cassiterite (tin(IV) oxide), N_O–N_O, charge 0, spin 1, about C2h symmetry, nucleus: Sn with 5 O at 2.03 to 2.08 Å and 1 N at 2.10 Å, 2.1 Å from the atom with the most spin, mean of 2 alike by HSE06 (remark: the isotropic part lacks core polarization) -> isotropic ¹¹⁹Sn hyperfine coupling a 155 MHz, axial ¹¹⁹Sn hyperfine coupling b (A∥ = a + 2b) 4.46 MHz